First-principles data

Crystal  Symmetry  Case  experiment  Functional  Remark  Result
2H-MoSe$_2$  P6$_3$/mmc  substitutional antimony impurity at the molybdenum site (SbMo)  -  r²SCAN+rVV10 with HSE06 band edges  a charge may not be stable; this method missed its lab check  transition level ε(+/0) measured from the VBM 0.06 eV; transition level ε(+/0) measured down from the CBM 1.34 eV; transition level ε(-/2-) measured from the VBM 1.33 eV; transition level ε(-/2-) measured down from the CBM 0.07 eV
c-Si  -  zinc on a lattice site (ZnSi), lowest-energy structure taken separately for each charge  Si (Fd-3m): defect level above the valence band = 0.31 eV (for Zn, double acceptor, 0/-)  DD-r²SCAN  -  transition level ε(-/2-) measured from the VBM 0.63 eV; dε(-1/-2)/dP, referenced to the VBM -3 meV/GPa; rate of change with pressure of E$_C$ − E$_T$ for the (-1/-2) level -14 meV/GPa
monoclinic HfO$_2$  P2$_1$/c  substitutional copper impurity at the hafnium site (CuHf), spin-polarized, total moment 2 μB at charge state -1 and 1 μB at charge state -2, not the lowest-energy structure but a metastable one at charge state -2  -  DD-r²SCAN  the spin is unsure  transition level ε(-/2-) measured from the VBM 2.15 eV; transition level ε(-/2-) measured down from the CBM 4.43 eV
GeSi3  P-4m2  Mn on Ge's site, an ordered alloy  -  DD-RSH-CAM  less sure for a partly filled d or f shell; a charge may not be stable; this method missed its lab check  transition level ε(+/0) measured from the VBM 0.05 eV; transition level ε(+/0) measured down from the CBM 0.84 eV